Calculated properties

cadmium bromide [No. 186] / r²SCAN+rVV10 / ∂Eg/∂p 3.8 meV/GPa / theoretical bandgap volume deformation potential αV -0.07 eV / theoretical derivative of the smallest direct gap with respect to ln V -0.07 eV / bulk modulus (K) 19.3 GPa
DyMnGe [No. 62] / r²SCAN / 4p orbital population per Ge atom (occupied states) 3.4 / germanium 4p band centre (filled states only, Fermi level at zero) -2.73 eV
C13H17BO3 [No. 2] / r²SCAN+rVV10 / second-order elastic constant C44 5.5 GPa / second-order elastic constant C55 3.9 GPa / second-order elastic constant C66 2.8 GPa / second-order elastic constant C14 0.0 GPa / second-order elastic constant C15 -1.0 GPa / second-order elastic constant C16 1.2 GPa
Na2Mg(SO4)2·16H2O [No. 2] / r²SCAN+rVV10 shifted to the HSE06 gap / direct absorption edge (α = 1 μm⁻¹) 7.67 eV / theoretical excess of the optical onset over the energy gap 0.45 eV / direct absorption edge (α = 10 μm⁻¹) 9.11 eV / optical absorption coefficient for vertical transitions at a wavelength of 589 nm 0.00 per μm / ideal solar cell efficiency η (thickness L = 0.5 μm, direct absorption) 0.0 %